- (010) monoclinic Sr2Bi2O2Te3 surface (space group C2/m), film 8.5 angstroms in thickness: HISS+SOC ionization energy 4.75 eV
- (110) tetragonal SnS2 surface (space group I-42d), film 10.1 angstroms in thickness: DFT-r2SCAN ionization energy 6.78 eV; vs measured: SnS2 (P-3m1): ionisation energy 6.44 eV (single crystal, 300 K, slight surface contamination, possible band bending, XPS)
- PdTeO3 (space group P21/m), sheet, 2 layers: DFT-HSE06 ionization energy 5.50 eV
- ScSe2 (space group C2/m), (001) surface, 20.9 Å film: DFT-HSE06 ionization energy 5.52 eV
- (100) tetragonal Cs2ReFBr5 surface (space group I4mm), film 11.2 angstroms in thickness: DFT-HSE06 (remark: not the ground state) ionization energy 6.56 eV
- (010) monoclinic BaC2 surface (space group C2/c), film 9.4 angstroms in thickness: mBEEF ionization energy 4.40 eV
- (010) orthorhombic La3ScO6 surface (space group Amm2), film 9.3 angstroms in thickness: DFT-r2SCAN ionization energy 4.77 eV
- YTlGeBr6, thin film exposing the (11-20) face, film thickness ~14 Å, plane indexed on the ordered lattice, Cl replacing the outermost Br atoms: DFT-PBEsol ionization energy 6.38 eV
- ordered Mg0.25Zn0.75Te, thin film exposing the (11-20) face, thickness of about 11 Å, with substitution of the outermost Te by O: DFT-PBEsol ionization energy 5.23 eV
- (100) monoclinic Bi2O2Se surface (space group C2/c), film 4.1 angstroms in thickness: DFT-PBEsol ionization energy 4.56 eV; vs measured: Bi2O2Se (I4/mmm): ionisation energy 5.1 eV (n-type, valence band level)
- CaCdPH (space group P63mc), (11-20) surface, 8.4 Å film: r²SCAN+D3(BJ)-ATM ionization energy 4.49 eV
- KAs (space group P212121), (001) surface, 11.5 Å film: DFT-r2SCAN ionization energy 1.98 eV